Calculated properties

| Formula | Symmetry | Case | Method | Cell parameter a [Å] | Average bond length at the dopant site (8 nearest neighbors) [Å] | ΔV/V (per-atom volumes) [%] |
|---|---|---|---|---|---|---|
| NiZnAs | F-43m | substitutional Ag impurity at the Ni site (Ag_Ni), 1 in 8 | r2SCAN | 5.683 | 2.619 | 3.800 |